Calculated properties

| Compound | System | Functional | Remark | Adsorption energy (negative if bound) [eV] |
|---|---|---|---|---|
| Cr(CO)6 adsorbed on hydroxylated monoclinic HfO2(-111), with 2.3 terminal OH and 2.3 bridging OH per nm² | coverage 0.76 per nm², intact | HSE06-D3//r2SCAN+rVV10 | not checked against measurements; a bond of the surface opens | -1.18 |